Calculated properties

the P6_3/mmc Ti(10-10)/Fm-3m NaBr(100) interface was studied in r2SCAN+rVV10 with HSE06 band edges (remark: this method failed a lab check: a barrier's change between two metals on one substrate), where its Schottky barrier height for electrons equals 0.952 eV and its Schottky barrier height for holes equals 4.39 eV. P63/mmc VP(10-10) on F-43m CdTe(110) was studied in r2SCAN+rVV10 with HSE06 band edges (remark: this method failed a lab check: a barrier's change between two metals on one substrate), where its Schottky barrier height for electrons equals 0.367 eV and its Schottky barrier height for holes equals 0.924 eV. Within r2SCAN+rVV10 with HSE06 band edges, Im-3m K(110) on F-43m BAs(110) (remark: this method failed a lab check: a barrier's change between two metals on one substrate) is found to have a Schottky barrier height for electrons of 0.854 eV and a Schottky barrier height for holes of 0.901 eV. the Fm-3m Pt(110)/F-43m BAs(110) interface was studied in r2SCAN+rVV10 with HSE06 band edges (remark: this method failed a lab check: a barrier's change between two metals on one substrate), where its Schottky barrier height for electrons equals 1.25 eV and its Schottky barrier height for holes equals 0.506 eV. Within r2SCAN+rVV10 with HSE06 band edges, the Fm-3m Ag(100)/F-43m ZrCoBi(100) interface (remark: this method failed a lab check: a barrier's change between two metals on one substrate) is found to have a Schottky barrier height for electrons of 0.605 eV and a Schottky barrier height for holes of 0.690 eV. I41md NbAs(001) on F-43m BP(110) was studied in r2SCAN+rVV10 with HSE06 band edges (remark: this method failed a lab check: a barrier's change between two metals on one substrate), where its Schottky barrier height for electrons equals 1.35 eV and its Schottky barrier height for holes equals 0.605 eV. the R-3m B13C2(01-15)/Fd-3m Si(110) interface was studied in r2SCAN+rVV10 with HSE06 band edges (remark: this method failed a lab check: a barrier's change between two metals on one substrate), where its Schottky barrier height for electrons equals 0.815 eV and its Schottky barrier height for holes equals 0.301 eV. Within r2SCAN+rVV10 with HSE06 band edges, P63/mmc Ti2AlN(0001) on Cmcm Ca3VN3(010) (remark: this method failed a lab check: a barrier's change between two metals on one substrate) is found to have a Schottky barrier height for electrons of 0.206 eV and a Schottky barrier height for holes of 1.70 eV. Fm-3m Pt(100) on I4/mmm Ca4As2O(001) was studied in r2SCAN+rVV10 with HSE06 band edges (remark: this method failed a lab check: a barrier's change between two metals on one substrate), where its Schottky barrier height for electrons equals 0.537 eV and its Schottky barrier height for holes equals 1.32 eV. Within r2SCAN+rVV10 with HSE06 band edges, the Im-3m Mo(110)/I4_1/amd HfSiO4(110) interface (remark: this method failed a lab check: a barrier's change between two metals on one substrate) is found to have a Schottky barrier height for electrons of 2.41 eV and a Schottky barrier height for holes of 4.88 eV. Within r2SCAN+rVV10 with HSE06 band edges, the Cmcm ZrSi2(021)/C2/c Y2SiO5(11-1) interface (remark: this method failed a lab check: a barrier's change between two metals on one substrate) is found to have a Schottky barrier height for electrons of 2.14 eV and a Schottky barrier height for holes of 4.42 eV. Within r2SCAN+rVV10 with HSE06 band edges, the P2_1/m MoTe2(001)/I4_1/amd LuVO4(100) interface (remark: this method failed a lab check: a barrier's change between two metals on one substrate) is found to have a Schottky barrier height for electrons of 0.853 eV and a Schottky barrier height for holes of 3.57 eV. a PdIn/InAlP2(110) stack was studied in r2SCAN with HSE06 band edges (remark: this method failed a lab check: a barrier's change between two contacts on one III–V crystal; this method failed a lab check: a barrier's change between two nitrides or other such compounds on Si or Ge), where its Schottky barrier height for electrons equals 1.24 eV and its Schottky barrier height for holes equals 0.995 eV. Within r2SCAN with HSE06 band edges, a HfSi/AlGaAs2(001) stack (remark: this method failed a lab check: a barrier's change between two contacts on one III–V crystal; this method failed a lab check: a barrier's change between two nitrides or other such compounds on Si or Ge) is found to have a Schottky barrier height for electrons of 0.981 eV and a Schottky barrier height for holes of 0.758 eV. the Fm-3m Pd(100)/Pm-3m LaAlO3(100) interface, fit 2 was studied in r2SCAN+rVV10 with HSE06 band edges (remark: this method failed a lab check: a barrier's change between two metals on one substrate), where its Schottky barrier height for electrons equals 2.08 eV and its Schottky barrier height for holes equals 2.79 eV. the R-3m Sb(0001)/Pnma Sb2S3(100) interface was studied in r2SCAN+rVV10 with HSE06 band edges (remark: this method failed a lab check: a barrier's change between two metals on one substrate), where its Schottky barrier height for electrons equals 0.568 eV and its Schottky barrier height for holes equals 1.22 eV.